DFT results

| compound | symmetry | case | functional | remark | net moment [μB per atom] | measured |
|---|---|---|---|---|---|---|
| Sr3RuFe2O9 | P4/mmm | - | PBEsol+SOC | - | 0.50 | - |
| Fe₇Ge | I4/mmm, no. 139 | - | HSE06 hybrid DFT | - | 2.49 | - |
| MgMnSe₂ | P4̄m2, no. 115 | - | HSE06 hybrid DFT | - | 1.25 | - |
| MnFe₅Ni₂ | Pmmm, no. 47 | - | vdW-DF2 | - | 2.14 | - |
| Rb₃CrTe₄ | I4̄3m, no. 217 | (001) biaxial strain, ε = -1.5% | WC | - | 0.13 | - |
| copper(II) hexafluorozirconate | P1̄, no. 2 | - | TASK | - | 0.12 | - |
| RuCoNi2 | Imm2 | -1.5% uniaxial strain along [001] | r2SCAN meta-GGA | - | 1.02 | - |
| RhCo₆Al | P6̄m2, no. 187 | - | HSE06 hybrid DFT | - | 1.50 | - |
| Ni₂Au | P3̄m1, no. 164 | at the lattice parameters of Rh₂Au | GGA-PBEsol | doubtful | 0.45 | - |
| CsMnC₃N₃ | Fm3̄m, no. 225 | - | HSE06 hybrid DFT | - | 0.12 | - |
| TbPdC₂ | Amm2, no. 38 | at the lattice parameters of TbNiC₂ | MS-B86bl | - | 1.47 | - |
| MnAg₅ | Cmmm, no. 65 | - | HSE06 hybrid DFT | - | 0.78 | - |
| FeIr₄Al₃ | P4/mmm, no. 123 | - | DFT-LDA | - | 0.52 | - |
| hexagonal Fe₃Ge | - | moments alternating up-down-up-down | DFT-LDA | - | 0.00 | Fe3Ge (Ni3Sn type (D019), P63/mmc): saturation moment per atom = 1.65 μB (extrapolated to 0 K) |
| Ru4CoAu4 | I4/mmm | -3.6% biaxial strain in the (100) plane, other dimensions held | HSE06 hybrid DFT | - | 0.73 | - |
| InFeB2O6 | R-3 | spins up-up-down | HSE06 hybrid DFT | - | 0.17 | - |
| Y₃Ni₂MnAl₃ | P6̄2m, no. 189 | (0001) biaxial strain, ε = -1.5% | MS-B86bl | - | 0.37 | - |
| Cu₂CrSiSe₄ | Pmn2₁, no. 31 | (100) biaxial strain, ε = +2.4% | r2SCAN meta-GGA | - | 0.50 | - |
| SrVO₃ | P2₁/m, no. 11 | - | HSE06 hybrid DFT | - | 0.20 | - |
| TaMnIr2 | Pmmm | - | r2SCAN-L | not the ground state | 0.00 | - |
| Eu2Pt6Si | C2/m | - | HISS | - | 1.55 | - |
| alpha-Fe2O3 | R-3c | +2.25% shear strain between [11-20] and [0001] | MS-B86bl | - | 1.99 | unstrained Fe2O3 (α (hematite), R-3c): saturation moment per atom = 0.002 μB (in a saturating field, along perpendicular to [111], weak ferromagnetic moment of canted antiferromagnet) |
| CaMnRuSi₂ | I4̄m2, no. 119 | magnetic configuration: parallel | r2SCAN meta-GGA | - | 0.55 | - |
| PrNiSi | I4₁md, no. 109 | - | r2SCAN meta-GGA | - | 0.76 | - |